First-principles data

compound	space group	system	method	remark	result
ZrSiO4	I41/amd	vacancy of Si, charge 0, spin 1, about C1 symmetry, nucleus: Zr with 8 O at 2.03 to 2.46 Å, 3.39 Å from the atom with the most spin	r²SCAN on HSE06 geometries	a lower, rearranged state exists; the state is in doubt; the isotropic part lacks core polarization; in a test radical the isotropic part was over 25% off the all-electron value	axial ⁹¹Zr hyperfine coupling b (A∥ = a + 2b) -1.49 MHz
clean Si(001)-2×1	-	band of the As-H stretch of AsH2 bonded to Si (the lower in wavenumber of 2 such; one mode per cell) at the reacting site after the step AsH3(g) → AsH2* + H* (at the two atoms of one dimer (bare Si and bare Ge)), 2.4 nm² cell	rev-vdW-DF2	not checked against measurements; the product may have lower forms	infrared intensity (per cell, field normal to the surface) 0.8 km/mol
Mg3CdTe4	P-43m	vanadium (V, which isn't a vacancy) on Cd's site, an ordered alloy	HSE06 hybrid DFT	-	distance from the V atom to its nearest neighbour, Te (charge +1) 2.68 Å; displacement of the V atom from the lattice site (charge +1) 0.01 Å
monoclinic ZrO2	P21/c	carbon–niobium complex (C_{O}–Nb_{Zr}), charge 0, spin 1/2, on the O site with 4 Zr at a mean 2.21 Å, about C1 symmetry, nucleus: O with 3 Zr at 2.05 to 2.17 Å, 2.95 Å from the atom with the most spin	DD-PBE0 on HSE06 geometries	this charge is never the stable one	isotropic ¹⁷O hyperfine coupling a -6.46 MHz; axial ¹⁷O hyperfine coupling b (A∥ = a + 2b) -3.43 MHz; quadrupole coupling eQVzz/h of ¹⁷O -0.59 MHz; net spin on the atom (in its Voronoi cell) 0.024 electrons
reconstructed F-terminated amorphous SiO2	-	one impact of a neutral 50 eV Ar atom, 0 K slab, normal-incidence trajectory whose line lies 0.81 Å from F at the top and 1.47 Å from Si 1.3 Å under the top	r²SCAN+rVV10 on r²SCAN geometries	not checked against measurements; a longer run might end differently; one trajectory, not a mean; a learned potential made the glass	lasting energy change (of the relaxed slab holding the Ar and whatever left it, at rest, over the untouched slab and the free projectile) 2.96 eV
cubic AuAl2	Fm-3m	freestanding 0.59-nm-diameter nanowire oriented along the [100] direction, 9-atom Al6Au3 repeat unit, axial transport at 300 K	RPBE on rescaled r²SCAN geometries	not checked against measurements; partly reconstructed from the ideal cut; run without spin, though it may be magnetic	ballistic conductance (Fermi level shifted by -0.2 eV) 1.18 G₀; ballistic conductance (Fermi level shifted by -0.1 eV) 1.61 G₀; ballistic conductance (Fermi level shifted by +0.1 eV) 2.03 G₀; ballistic conductance (Fermi level shifted by +0.2 eV) 1.83 G₀
oxygen vacancy (V_O) close to the interface between amorphous Al2O3 and amorphous SiO2	-	2.6 Å into the amorphous Al2O3 from interface 1, total charge 0, reaction: the O vacancy + H2 → 2 H on its cations	RPBE	one path at one site in one model; not checked against measurements	energy of the initial state relative to the neutral site alone and H2 in the gas 1.39 eV; energy of the transition state relative to the neutral site alone and H2 in the gas 1.65 eV; energy of the final state relative to the neutral site alone and H2 in the gas -0.38 eV
monoclinic HfO2	-	niobium–yttrium complex (Nb_{Hf}–Y_{Hf}), charge -1, spin 1/2, about C1 symmetry, nucleus: O with 3 Hf at 2.10 to 2.28 Å and 1 Nb at 2.22 Å, 2.22 Å from the atom with the most spin	r²SCAN on HSE06 geometries	-	net spin on the atom (in its Voronoi cell) 0.031 electrons
intermediate species in the vapor-phase reaction between Pt(CH3)2(CO)2 and Si2H6 that yields Pt(SiH3)(CH3)(CO)2 and SiH3CH3	-	spin singlet, Pt-C retained and Pt-Si formed, other reacting bonds absent	ωB97X-D3(BJ)	-	Pt-C distance (bond that the reaction breaks) 2.16 Å; Pt-C Mayer bond order (bond that the reaction breaks) 0.74; Si-Si distance (bond that the reaction breaks) 2.98 Å; Si-Si Mayer bond order (bond that the reaction breaks) 0.21; Pt-Si distance (bond that the reaction forms) 2.36 Å; Pt-Si Mayer bond order (bond that the reaction forms) 0.74
bare CoSi2(111), ending in a Si-Co-Si trilayer	-	surface Si atom (bonded to 4 Co and 3 Si, and to Hf of the adsorbate; 1.5 Å below the adsorbate-free surface's top heavy atom) beside reacted HfI4 (split into HfI3 (on Co and Si) and I (on Co and Si)), coverage 0.91 per nm²	r²SCAN+rVV10	other products may be lower	shortest bond length Si-Co 2.23 Å; longest bond length Si-Co 2.31 Å; shortest bond length Si-Si 2.56 Å; longest bond length Si-Si 2.61 Å; bond length Si-Hf (to the adsorbate) 3.05 Å
amorphous mixed oxide of indium, gallium and zinc in the atomic proportions 2:3:1	-	Ga atom (neighbours O at 1.81, 1.83, 1.83 and 1.84 Å; nearest metal In at 2.94 Å; 3.94 Å from the defect) at an O vacancy (charge +2; the missing O was bonded to 1 In and 2 Ga; nearest metals Ga at 2.2 Å, In at 2.2 Å, Ga at 2.8 Å, Zn at 3.0 Å and In at 3.1 Å)	r2SCAN meta-GGA	not checked against measurements; a learned potential made the glass; without the cell's charged background, about 0.2 eV higher per unit of positive charge; with the core hole its sign may differ	initial-state Ga 1s binding-energy shift (relative to its element's mean in the defect-free film) -0.22 eV; initial-state Ga 1s binding-energy shift (relative to the same atom without the defect) -0.43 eV
gaseous Co(CF3)(CO)4	-	name: tetracarbonyl(trifluoromethyl)cobalt	B2GP-PLYP-D3(BJ)//ωB97X-D3(BJ)	not checked against measurements; the double hybrid and the other functionals disagree; spin-contaminated	vertical electron affinity -0.80 eV; adiabatic electron affinity 0.10 eV; anion vertical detachment energy 1.57 eV
In-Ga-O in the amorphous phase (In:Ga at. ratio 1:2)	-	O atom (bonded to 1 In and 2 Ga; to 2 In and 2 Ga without the defect; 2.13 Å from the defect) at an O vacancy (charge 0; the missing O was bonded to 1 In and 2 Ga; nearest metals In at 1.6 Å, Ga at 1.7 Å, Ga at 2.4 Å, Ga at 3.2 Å and Ga at 3.7 Å)	LAK on r²SCAN geometries	such values missed their lab check; a learned potential made the glass	quadrupole coupling C_Q of ¹⁷O 5.70 MHz
Ge	-	substitutional tantalum impurity (Ta_{Ge}), at the measured lattice, charge -1, spin 1, about Td symmetry, nucleus: Ta with 4 Ge at 2.52 Å, part of the defect and with the most spin	HSE06 hybrid DFT	transition-metal guests' couplings missed their lab check; much of the isotropic part may be the PAW potential's error; the PAW potential made test molecules' isotropic parts too large; the orbital term is left out, and may be large; the isotropic part lacks core polarization; in a test radical the isotropic part was over 25% off the all-electron value	principal ¹⁸¹Ta hyperfine value (smallest in size) -94.3 MHz; principal ¹⁸¹Ta hyperfine value (middle in size) -94.3 MHz; principal ¹⁸¹Ta hyperfine value (largest in size) -94.3 MHz
A-La2O3	-	silicon substitutional on lanthanum (Si_{La}), charge -1, Cs symmetry, local vibrational mode: the highest of 2, mainly a stretch of O-Si	r2SCAN meta-GGA	the structure may be metastable in r2SCAN	share of the mode's kinetic energy (on an O 1.73 Å from the defect's Si, the higher in share of 2 such) 0.45; share of the mode's kinetic energy (on the defect's Si) 0.29; share of the mode's kinetic energy (on an O 1.73 Å from the defect's Si, the lower in share of 2 such) 0.17; share of the mode's kinetic energy (on an O 1.81 Å from the defect's Si) 0.04; angle of the motion from the c axis (for the defect's Si) 30 degrees
hexagonal VN	P-6m2	added Nb atom, on a V site, having kicked out the V atom	r2SCAN meta-GGA	-	Bader charge of Nb 1.80 e; magnetic moment of Nb 0 μB; relaxation volume 24.5 Å³; shortest Nb-N distance 2.09 Å; shortest Nb-V distance 2.67 Å
In-Zn-O in the amorphous phase (In:Zn at. ratio 2:1)	-	In atom (bonded to 5 O; to 6 O without the defect; 2.43 Å from the defect) at an O vacancy holding two H (charge 0; as two H on metals; the missing O was bonded to 4 In; nearest metals In at 1.9 Å, In at 2.1 Å, In at 2.4 Å, In at 2.6 Å and In at 3.4 Å)	r2SCAN meta-GGA	not checked against measurements; a learned potential made the glass; with the core hole its sign may differ	initial-state In 1s binding-energy shift (relative to its element's mean in the defect-free film) 0.24 eV; initial-state In 1s binding-energy shift (relative to the same atom without the defect) 0.29 eV
Ti(CH3CH(CH3)O)4 adsorbed on Si-terminated C54-TiSi2(111) precovered with 4.4 I per nm²	-	slab cell with a surface area of 1.82 nm²	optB88-vdW//rev-vdW-DF2	the same calculation in rev-vdW-DF2 missed its lab check on clean surfaces	adsorption energy (negative if bound) -1.05 eV
TiN	Fm-3m	Cd migration by the vacancy mechanism, on N's site, paired with a vacancy of N	r2SCAN meta-GGA	-	Bader charge of Cd (at the transition state) -0.34 e; magnetic moment of Cd (at the transition state) 0 μB; relaxation volume (at the transition state) 22.5 Å³; shortest Cd-N distance (at the transition state) 2.09 Å; shortest Cd-Ti distance (at the transition state) 2.37 Å
Co	P63/mmc	cleavage through a sheet of Ir on Co sites in the (0001) plane, 4.78 Ir per nm² or 1 per 4 primitive cells of the plane, neutral cell, cut between atomic planes 1.98 Å apart	DFT (PBEsol)	-	rigid separation energy (at a rigid opening of 2.2 Å) 4.656 J/m²; rigid separation energy (rigidly separated, far apart) 4.967 J/m²
gas-phase dissociative ionization e⁻ + VH(NHMe)3 → VH(NHMe)2 + NHMe⁺ (rearranged) + 2 e⁻	-	-	CCSD(T)//ωB97X-D3(BJ)	not checked against measurements; some of this molecule's thresholds have a large triples correction	thermochemical threshold energy at 0 K 9.36 eV
α-Ga2O3 (R-3c) with Al on 3.12% of the Ga sites (1.3×10²¹ cm⁻³)	-	periodic array of neutral dopants, at the undoped r2SCAN lattice, no spin-orbit coupling	TASK on r²SCAN geometries	not checked against measurements	shift of the valence band edge on doping (aligned at the host's cores) 0.008 eV; spectral weight kept by the valence band edge 99 %; share of the valence band edge on Al 0.1 %; shift of the conduction band edge on doping (aligned at the host's cores) 0.042 eV; spectral weight kept by the conduction band edge 100 %; share of the conduction band edge on Al 0.5 %
dissociation of adsorbed SiH2I2 into adsorbed SiH2I and adsorbed I on the Si-terminated (011) surface of MnP-type RhSi (b < a < c setting) precovered with 8.8 Cl per nm²	-	slab cell with a surface area of 1.58 nm²	RPBE//rev-vdW-DF2	a lower path may have been missed; any barrier to entering the layer is left out	energy of the transition state relative to the gas-phase reactant 2.40 eV
HfZrO4	Pc	Fe on Hf's site, net spin 4 μB at charge +2 and 5 μB at charge +1, in a metastable form at charge +2	DD-r²SCAN	the same atoms are lower as another defect; may be a broken-symmetry spin state; the spin is unsure; the host also self-traps holes; from an extrapolated curve; such barriers missed their lab check, and real ones can be far lower	classical capture barrier from the configuration-coordinate curves (hole capture at charge +1) 0.03 eV; Marcus capture barrier (hole capture at charge +1) 0.04 eV
Ga2O3 in the amorphous phase	-	O atom (bonded to 3 Ga; 2.96 Å from the defect) at an O vacancy holding one H (charge +1; as H on metal; the missing O was bonded to 3 Ga; nearest metals Ga at 1.7 Å, Ga at 1.9 Å, Ga at 2.3 Å, Ga at 3.0 Å and Ga at 3.7 Å)	r2SCAN meta-GGA	not checked against measurements; a learned potential made the glass; without the cell's charged background, about 0.2 eV higher per unit of positive charge; with the core hole its sign may differ	initial-state O 1s binding-energy shift (relative to its element's mean in the defect-free film) 0.43 eV; initial-state O 1s binding-energy shift (relative to the same atom without the defect) 0.21 eV
WO3 glass	-	reaction W-O + HBr → W-Br + H-O of one molecule with one W-O bond, at one 1.7 Å bond picked for a low transition state, with the attacked W bonded to 5 O, and the leaving O to 1 W	r²SCAN+rVV10	this method missed its lab check on reaction energies; a learned potential made the glass; other bonds change too; its cells are open ones, with large voids; the search is unsure in glasses with a metal; the attacked bond doesn't fully break	reaction energy (from the free gas and the empty glass, negative if favourable) -1.15 eV
Si_W in a-Ru46W28N26	-	averaged over sites	r2SCAN meta-GGA	not checked against measurements; a learned potential made the glass; only 2 sites gave a value	substitution energy (against bulk Si and bulk W) 0.35 eV
CuAu-type InGaAs2	-	tin–hydrogen complex (Sn_{In}–H_{i}), alternating In and Ga (001) layers (actual alloy largely disordered), q = 0, point group Cs	r2SCAN meta-GGA	-	bond length H-Sn (at the defect, 64-site cell, one k-point) 1.815 Å; net spin moment 0 μB
substitutional N on an O site near the amorphous SiO2/amorphous InGaZnO4 interface	-	distance to interface 1 = 1.3 Å, in a-InGaZnO4, nearest neighbors 1 × Ga, 2 × In	HISS	one site in one model; includes a wider rearrangement of the stack; not converged with the cell's size; the same calculation in HSE06 missed its lab check	effective correlation energy U (charge +2) -0.10 eV; effective correlation energy U (charge +1) -0.96 eV
6.25 cat% Al-doped polar orthorhombic ZrO2 (Pca21) with charge-compensating vacancies on 1.56% of the oxygen sites and dopants sequentially filling neighboring cation layers perpendicular to the c axis	-	zero stress, Zr30Al2O63 supercell, homogeneous switching via Pbcm with O atoms crossing the cation planes	r2SCAN meta-GGA	not checked against measurements	switching barrier 116.6 meV per formula unit; energy of the reversed state relative to the start, with the dopants left in place -0.1 meV per formula unit; spontaneous polarization (half the charge switched along c) 71.5 μC/cm²
gaseous Cr(C6H6)⁻	-	sextet, in loosely held pieces, anion of: (benzene)chromium	ωB97M-V//ωB97X-D3(BJ)	the quartet is spin-contaminated, so the true gap may differ much	electronic energy of the quartet relative to the sextet 0.69 eV
amorphous In-Ga-Zn oxide (In:Ga:Zn = 3:1:2)	-	Ga atom (bonded to 4 O; 3.87 Å from the defect) at interstitial H (charge -1; as H on metal; nearest metals Zn at 1.6 Å, Zn at 1.8 Å, Zn at 3.0 Å, Zn at 3.6 Å and Ga at 3.7 Å)	r2SCAN meta-GGA	not checked against measurements; a learned potential made the glass; usually not the lowest form at this charge; includes a lasting rearrangement of the glass; without the cell's charged background, about 0.2 eV higher per unit of positive charge; with the core hole its sign may differ	initial-state Ga 1s binding-energy shift (relative to its element's mean in the defect-free film) 0.12 eV; initial-state Ga 1s binding-energy shift (relative to the same atom without the defect) 0.10 eV